First-principles data

arsenic trisulfide (As2S3) in Pnma, on the lattice of Sb2S3
functional: r2SCAN+D3(BJ)
wavenumber of the lowest-lying optical phonon at the Brillouin zone centre (negative if imaginary): -101.9 cm-1

BiAlO3 in Amm2
functional: SevenNet-l3i5+D3(BJ) (machine-learned potential)
cell volume per atom: 11.1 Å³ per atom

TiTeHI in R3m
functional: r2SCAN+D3(BJ)
calculated min. direct gap: 1.510 eV

HfAuGa in F-43m, +2% biaxial strain in the (001) plane
functional: r²SCAN
ΔE vs. the undeformed cell: 8.138 meV per atom
⟨σ_∥⟩ (tension positive): 3.280 GPa